First-principles data

Compound & Space group & System & Functional & Remark & E$_{f}$ [eV] \\
\hline
La4Ir3Cu & Pmm2 & neutral Ir vacancy (site 2 of 3), 32-atom cell, from the pure elements & optB88-vdW & doubtful: it includes the strain energy of another functional's geometry & 1.0 \\
Pt$_{3}$Ag & C2/m & neutral Ag on the Pt site (next to 3 Ag and 9 Pt), supercell of 36 atoms, under silver-rich conditions & r²SCAN & - & 0.2 \\
TiNb$_{2}$Ru$_{4}$Al & R-3m & neutral Ru vacancy (next to 3 Al, 4 Nb and 1 Ti), 32-atom cell, μ$_{i}$ = μ$_{i}$(pure element) & r²SCAN & - & 1.7 \\
B$_{6}$P$_{2}$AsSb$_{3}$ & P3m1 & neutral Sb vacancy (site 1 of 3), 48-atom cell, μ$_{i}$ = μ$_{i}$(pure element) & optB86b-vdW & doubtful: it includes the strain energy of another functional's geometry & 4.6 \\
Sr$_{3}$Ag$_{2}$Ga$_{7}$ & C2/m & neutral Ag vacancy, 36-atom cell, μ$_{i}$ = μ$_{i}$(pure element) & PET-MAD-S 1.6 (machine-learned potential) & - & 0.5 \\
La$_{2}$Te$_{5}$ & Cmcm & neutral La interstitial, supercell of 28 atoms, under lanthanum-rich conditions & rVV10 & doubtful: the cell, or its vacuum, may be too small for this result & 1.8 \\
Nb$_{2}$TiMoC$_{4}$ & I-4m2 & neutral Nb on the Ti site, 32-atom cell, μ$_{i}$ = μ$_{i}$(pure element) & r²SCAN & - & 0.9 \\
K2Sc2As2O & I4/mmm & neutral As interstitial, 35-atom cell, from the pure elements & r2SCAN+rVV10 & - & 2.1 \\
Ge$_{11}$Si & P1 & neutral Ge vacancy (site 2 of 6), supercell of 36 atoms, under germanium-rich conditions & HSE06 & doubtful: it includes the strain energy of another functional's geometry & 3.6 \\
HfTa$_{3}$C$_{2}$ & P6$_{3}$/mmc & neutral Ta interstitial, 48-atom cell, μ$_{i}$ = μ$_{i}$(pure element) & r²SCAN & - & 6.6 \\
CsRbCd2P2 & P-3m1 & neutral Cs-on-Rb antisite, 24-atom cell, from the pure elements & LDA & doubtful: it includes the strain energy of another functional's geometry & -0.1 \\
In$_{4}$Ga$_{4}$Se$_{7}$Te & Pm & neutral In vacancy (site 3 of 4), 32-atom cell, μ$_{i}$ = μ$_{i}$(pure element) & MACE-MPA-0+D3(BJ) (machine-learned potential) & - & 2.0 \\
KAg$_{2}$VO$_{4}$ & I-42m & neutral vanadium vacancy, 32-atom cell, μ$_{i}$ = μ$_{i}$(pure element) & PBEsol & doubtful & 12.9 \\
Cd$_{3}$AsCl$_{2}$Br & Pm & neutral Cl interstitial, 28-atom cell, μ$_{i}$ = μ$_{i}$(pure element) & MS0 & doubtful: it includes the strain energy of another functional's geometry & -0.3 \\
MgLa$_{2}$Ni$_{4}$Sb$_{3}$ & P-4m2 & neutral La vacancy, 30-atom cell, μ$_{i}$ = μ$_{i}$(pure element) & TM & doubtful: it includes the strain energy of another functional's geometry & 4.6 \\
TaW$_{3}$Mo$_{4}$ & Pmmm & neutral Ta vacancy, 32-atom cell, μ$_{i}$ = μ$_{i}$(pure element) & r2SCAN+SOC & - & 4.7 \\
Y$_{3}$Ni$_{2}$Zn & P4/mmm & neutral Y vacancy (next to 8 Ni and 6 Y), 24-atom cell, μ$_{i}$ = μ$_{i}$(pure element) & HSE06 & doubtful: it includes the strain energy of another functional's geometry & 2.2 \\
Ba2Cu2SSe2 & C2/m & neutral Se vacancy, 28-atom cell, from the pure elements & HSE06 & - & 3.8 \\
ZrTiPt$_{2}$Si$_{2}$ & R3m & neutral Pt vacancy (next to 4 Si, 1 Ti and 3 Zr), 24-atom cell, μ$_{i}$ = μ$_{i}$(pure element) & r²SCAN & - & 2.8 \\
In6P2As3Sb & C2 & neutral As vacancy (site 2 of 3), 36-atom cell, from the pure elements & PBEsol & - & 2.3 \\
Ti5Pt5Ge3Si2 & Imm2 & neutral Pt vacancy (site 2 of 3), 30-atom cell, from the pure elements & r²SCAN & - & 3.6 \\
Tl$_{2}$TcCl$_{6}$ & Fm-3m & neutral Tc on the Tl site, 36-atom cell, μ$_{i}$ = μ$_{i}$(pure element) & MS-PBEl & doubtful: it includes the strain energy of another functional's geometry & 7.1 \\
Sc$_{4}$Cu$_{2}$GaAl & R-3m & neutral Sc vacancy (14-fold site), 32-atom cell, μ$_{i}$ = μ$_{i}$(pure element) & r²SCAN & - & 2.4 \\
BaAg$_{12}$ & C2/m & neutral Ag interstitial, supercell of 26 atoms, under barium-rich conditions & r²SCAN & - & 1.0 \\
InSb$_{2}$Te$_{4}$ & - & neutral Te on the In site in a sheet, 28-atom cell, μ$_{i}$ = μ$_{i}$(pure element) & r²SCAN & doubtful & 1.3 \\
Sn$_{2}$GeSeTe$_{2}$ & P3m1 & neutral Sn on the Te site (site 3 of 4), 48-atom cell, μ$_{i}$ = μ$_{i}$(pure element) & PET-MAD-S 1.6 (machine-learned potential) & - & 1.5 \\
Ta$_{2}$VPd$_{9}$ & P4/mmm & neutral Pd on the Ta site, 24-atom cell, μ$_{i}$ = μ$_{i}$(pure element) & vdW-DF2 & not the ground state; doubtful: it includes the strain energy of another functional's geometry & -0.6 \\
Ba$_{2}$Rh & P-3m1 & neutral Ba vacancy, supercell of 27 atoms, under barium-rich conditions & PBEsol & doubtful: two programs disagree under PBEsol & 2.1 \\
Ru2NiCuAl2 & P4mm & neutral Ni-on-Cu antisite, 24-atom cell, from the pure elements & r²SCAN & - & -0.1 \\
Sc2SeS & R3m & neutral Sc vacancy (site 2 of 2), 52-atom cell, from the pure elements & PET-MAD-S 1.6 (machine-learned potential) & - & 1.6 \\
YCoGe & P4/nmm & neutral Y vacancy, 24-atom cell, μ$_{i}$ = μ$_{i}$(pure element) & r2SCAN+rVV10 & - & 3.4 \\
CrPd$_{9}$Cu$_{2}$ & P4/mmm & neutral Pd on the Cr site, 48-atom cell, μ$_{i}$ = μ$_{i}$(pure element) & r²SCAN & not the ground state & 0.5 \\